Simulation summary

When Zr3NbN4 [R-3m] is calculated with DFT (PBEsol), the cell volume per atom is 11.4 A^3/atom.